First-principles data

HfCa2O4 (Pbca, #61) was studied in r2SCAN, at 300 K with vibrations, where its r2SCAN volume at room temperature including vibrational effects equals 13.89 Å³ per atom.